Simulation summary

| crystal | symmetry | system | theory | average outward breathing displacement of the defect's nearest neighbours [angstrom] | maximum host-atom displacement [angstrom] |
|---|---|---|---|---|---|
| Al₆CuTa | P4/mmm, tetragonal | neutral Vac_{Al} center (next to 8 Al and 4 Cu), supercell of 32 atoms | DFT-r2SCAN | -0.023 | 0.083 |
| TiRuGe | Pnma | neutral Ru vacancy, 24-atom cell | DFT-r2SCAN | -0.021 | 0.408 |
| Ba4CaAl5Sn | P-6m2 | neutral Ba vacancy (14-fold site), 33-atom cell | DFT-r2SCAN | -0.114 | 0.550 |
| Zr3Nb4N7 | Cm | neutral Nb vacancy (site 1 of 4), 42-atom cell | DFT-r2SCAN | 0.010 | 0.407 |